Relaxed structures from a DFT study of Hf on Sc's site in ScAl7N8 (Cm)

They can include metastable forms and reference structures, such as a clean host or a free molecule. Learned potentials proposed many of the starting structures, and made any amorphous part.

A periodic cell (Al28HfN32Sc3, charge -1), relaxed in r2SCAN with forces of up to 0.62 eV/Å left:
64
Lattice="-5.0116 6.3218 5.4805 5.0116 6.3218 -5.4805 -5.0257 6.3218 -5.484" pbc="T T T"
Al -0.01 11.084 -8.192
N -0.63 9.49 -7.416
Al -2.514 9.491 -7.317
Al -2.453 12.644 -7.277
Al -2.513 15.796 -7.315
N -0.536 12.643 -7.219
Al -0.008 6.322 -5.478
N 1.919 6.321 -5.478
Al -4.978 9.3 -5.495
N -2.996 9.503 -5.458
Sc -0.023 9.484 -5.474
N 2.05 9.457 -5.479
N -2.961 12.645 -5.455
N -3.001 15.787 -5.457
Al -4.981 15.973 -5.488
N -0.59 7.804 -4.492
Al -2.466 7.911 -4.547
Al 2.517 7.875 -4.512
N -5.578 10.892 -4.536
Al -2.457 11.086 -4.525
N -0.568 11.151 -4.457
Al -2.456 14.203 -4.524
N -5.578 14.386 -4.535
N -5.683 7.875 -4.408
N -5.677 17.411 -4.416
Al -4.982 11.008 -2.775
Al -4.981 14.277 -2.774
N -3.107 4.741 -2.737
Al 0.009 4.78 -2.725
N 1.907 4.766 -2.695
Al -5.021 7.881 -2.708
N -3.106 7.904 -2.737
Al 0.009 7.866 -2.724
N 1.906 7.879 -2.693
N -3.085 11.039 -2.726
Al 0.044 11.03 -2.687
N -3.084 14.248 -2.725
N -0.675 12.639 -2.007
N -0.651 6.323 -1.927
N -5.641 9.475 -1.931
Al -7.388 12.644 -1.904
N -5.504 12.643 -1.885
Al -2.459 3.173 -1.827
N -0.568 3.22 -1.845
Al -2.523 6.322 -1.845
N -0.563 9.43 -1.841
Al -2.457 9.472 -1.827
Al -2.559 12.643 -1.842
N -7.849 12.642 -0.056
N -3.002 6.321 0.024
Sc -0.015 6.317 0.01
Sc -5.03 9.48 0.011
N -2.958 9.507 0.001
Al -4.961 6.322 0.088
Al -2.432 4.692 0.923
Al -2.432 7.948 0.923
Al -7.476 11.055 0.936
N -5.579 7.815 1.029
Al -2.491 11.09 0.966
N -5.6 11.161 0.988
N -3.041 4.746 2.736
N -3.038 7.896 2.734
Al -4.967 7.936 2.804
Hf -4.83 6.33 5.244
